Computed values

Experimentally, ULiO3 (R3c) has a formation enthalpy of -1522.3 kJ/mol, or -3.1555 eV/atom (298.15 K, solution calorimetry). r²SCAN+U predicts that LiNbO3-type ULiO3 has a formation energy of -3.17 eV/atom.

HSEsol gives AgBr2 (C2/m) a formation energy of -0.28 eV/atom.

r2SCAN gives CuPtLa (Pnma) a formation energy of -0.80 eV/atom.

r2SCAN predicts that Ni2KF6 (Fm-3m) has a formation energy of -2.32 eV/atom.

r²SCAN+D4 gives NbI3Br2 (C2/m) a formation energy of -0.73 eV/atom.

HSE06 gives CrGeO4 (I41md) a formation energy of -1.78 eV/atom.

Measurements on PbSe (cubic, Fm-3m) find a formation enthalpy of -103 kJ/mol. r²SCAN+rVV10 predicts that lead selenide (I41/a) has a formation energy of -0.57 eV/atom.

r²SCAN+rVV10 predicts that Mn2VS3 (P63/mcm) has a formation energy of -1.17 eV/atom.